Computed values

| Formula | Case | Functional | Remark | Quadrupole coupling C_Q of ¹⁷O [MHz] |
|---|---|---|---|---|
| a-InGaZnO$_4$ (cooling rate 270 K/ps) | O atom (bonded to 2 In and 1 Zn; 3.08 Å from the defect) at an O vacancy holding one H (charge +1; as H on metal; the missing O was bonded to 2 In and 1 Ga; nearest metals Ga at 1.5 Å, In at 2.2 Å, In at 2.7 Å, Ga at 3.5 Å and Ga at 3.6 Å) | LAK on r2SCAN geometries | such values missed their lab check; a learned potential made the glass | 5.11 |